First-principles data

RuVHf₂ (P4/mmm, No. 123)
functional: HISS
remark: not the ground state
electronic density of states near the Fermi level (within about 0.2 eV): 0.217 states/eV per atom
DOS spin polarization near E_F: -64.79 %
maximum local spin moment: 2.489 Bohr magnetons